First-principles data

CdFeS2 (I-42d) | r²SCAN+rVV10 | net moment 0.00 μB per atom
CoNi4Zn2Al3 (P4/mmm) | DFT (r2SCAN) | net moment 0.00 μB per atom
Li2As (Fm-3m, cubic) | DFT (r2SCAN) | net moment 0.00 μB per atom
LiTlS (P213) | DFT (r2SCAN) | net moment 0.00 μB per atom
ordered Ba0.5Ca0.5P3 (P1, triclinic) | DFT (r2SCAN) | net moment 0.00 μB per atom
C16 Zr2Ni (I4/mcm) | DFT (PBE) | net moment 0.00 μB per atom
YMn2Ge2 (I4/mmm) | r²SCAN+rVV10 | net moment 0.00 μB per atom
URu3C (Pm-3m) | r²SCAN+rVV10 | net moment 0.23 μB per atom
NiRe2O8 (C2/m) | r²SCAN+U+rVV10 | net moment 0.18 μB per atom
TiP2O6 (R-3, rhombohedral) | DFT (r2SCAN) | net moment 0.00 μB per atom
Cs2CuVTe4 (Fddd, orthorhombic) | DFT (PBE) | net moment 0.00 μB per atom
ScTaCo4Sn2 (P4/mmm, tetragonal) | DFT (r2SCAN) | net moment 0.50 μB per atom
Cs3Ni2F10 (Pmmm, orthorhombic) | r²SCAN+U (remark: the magnetic order is undecided) | net moment 0.07 μB per atom
MnCl2 (manganous chloride) (Pbcn, orthorhombic) | r²SCAN+U | net moment 0.00 μB per atom
Li2MoFeAs2 (P-4m2) | DFT (r2SCAN) (remark: the magnetic order is undecided) | net moment 0.00 μB per atom
LaIr3In4 (P4/mmm, tetragonal) | DFT (r2SCAN) | net moment 0.00 μB per atom
MnCrI5 (C2/m) | r²SCAN+U | net moment 1.14 μB per atom
NiPt4Ga3 (Pbam) | DFT (PBE) | net moment 0.00 μB per atom
TlAl3Te5 (P21/m, monoclinic) | r²SCAN+rVV10 | net moment 0.00 μB per atom
BiTiS2 (P63/mmc, hexagonal) | DFT (r2SCAN) | net moment 0.00 μB per atom
ordered TiI1.5Cl1.5 (Cm, monoclinic) | r²SCAN+U (remark: the magnetic order is undecided) | net moment 0.25 μB per atom
Rh8Cu3Ga5 (Pm-3m, cubic) | DFT (r2SCAN) | net moment 0.00 μB per atom
Lu3S4I (Cc, monoclinic) | DFT (PBE) | net moment 0.00 μB per atom
BaCoSiO4 (Cc) | r²SCAN+U | net moment 0.00 μB per atom